- CsRbBrCl [F-43m]: r2SCAN+rVV10 electron band mass 0.35 m₀
- Ba3Cu2O4F2 [I4/mmm]: r2SCAN+U average volume of barium atoms by Bader partitioning 22.9 Å^3, average volume of copper atoms by Bader partitioning 11.2 Å^3, average volume of oxygen atoms by Bader partitioning 12.3 Å^3, average volume of fluorine atoms by Bader partitioning 16.0 Å^3
- NiAu2 [I4/mmm]: r2SCAN interband contribution to ε<sub>2</sub> at 0.5 eV 80, interband contribution to ε<sub>2</sub> at 0.75 eV 56, interband contribution to ε<sub>2</sub> at 1 eV 45, interband contribution to ε<sub>2</sub> at 1.25 eV 35, interband contribution to ε<sub>2</sub> at 1.5 eV 27, interband contribution to ε<sub>2</sub> at 2 eV 18
- Fe<sub>4</sub>Co [I4/mmm]: r2SCAN average volume of iron atoms by Bader partitioning 11.5 Å^3, average volume of cobalt atoms by Bader partitioning 11.9 Å^3
- CoP<sub>2</sub>O<sub>6</sub> [C2/c]: r2SCAN+U average volume per atom 11 A^3/atom
- K2U2O7 [P21/c]: r2SCAN+SOC VB spin splitting 0.00 meV, α (VB spin splitting) 0.00 eV Å, SOC-induced conduction-band spin splitting 0.00 meV, conduction band spin splitting parameter α<sub>c</sub> 0.00 eV Å
- CsYBe<sub>2</sub>Cl<sub>8</sub> [R-3]: r2SCAN+rVV10 electron band mass 3.80 m₀
- Sc<sub>2</sub>PdZn<sub>3</sub> [Fmmm]: r2SCAN interband contribution to ε<sub>2</sub> at 3 eV 8.3, interband contribution to ε<sub>2</sub> at 5 eV 9.1
- SrMnNiGe<sub>2</sub> [I-4m2]: r2SCAN B<sub>0</sub> 73 GPa
- CaHfO<sub>3</sub> [R-3c]: r2SCAN ab-plane hole mass 1.5 m₀, effective mass of holes in the c direction 0.63 m₀
- PdPt4 [Immm]: r2SCAN mass per unit volume 19.4 g cm⁻³
- Ba3Pd4Ag2 [C2/m]: r2SCAN unscreened Drude plasma energy 3.00 eV, minimum principal-axis bare plasma energy ħω_p,min 2.40 eV, lowest plasmon energy 6.41 eV, percentage of solar radiation absorbed by an opaque slab 51 %, T<sub>vis</sub> of a 10 nm film 39 %, width of the photon-energy range with hyperbolic dispersion 0.00 eV
- LaMn<sub>2</sub>Si<sub>2</sub> [I4/mmm]: r2SCAN unscreened Drude plasma energy 2.45 eV, minimum principal-axis bare plasma energy ħω_p,min 2.21 eV, lowest plasmon energy 14.83 eV, percentage of solar radiation absorbed by an opaque slab 52 %, T<sub>vis</sub> of a 10 nm film 20 %, width of the photon-energy range with hyperbolic dispersion 0.00 eV
- NiIr<sub>3</sub>Ge<sub>4</sub> [Pm]: r2SCAN C<sub>44</sub> 79.8 GPa, C<sub>55</sub> 95.9 GPa, C<sub>66</sub> 100 GPa, C<sub>15</sub> 1.9 GPa, C<sub>25</sub> 1.3 GPa, C<sub>35</sub> 3.2 GPa
- KMnGeF<sub>5</sub> [C2/c]: r2SCAN+U ΔE<sub>hull</sub> 182 meV/atom, mass per unit volume 3.22 g cm⁻³
- NbSb<sub>3</sub>O<sub>8</sub> [Pc]: HSE06 calculated min. direct gap 3.48 eV, bandgap calculated with spin–orbit coupling (SOC) 3.13 eV, calculated direct gap E<sub>g</sub>,dir with spin-orbit coupling included 3.48 eV